Calculated properties

With r2SCAN+rVV10, we obtain for Ca3GeTe4 in Pmn21 a ratio of bulk to shear moduli (K/G) of 1.60, a longitudinal sound velocity v_L of 3.89 km s⁻¹, a transverse speed of sound of 2.27 km s⁻¹, a v_m of 2.52 km s⁻¹, a Θ_D of 238 K and a theoretical minimum κ_L of 0.47 W/m-K.

With r2SCAN+rVV10, we obtain for KTl3Br6 in P21/c a theoretical direct band gap with SOC of 1.74 eV.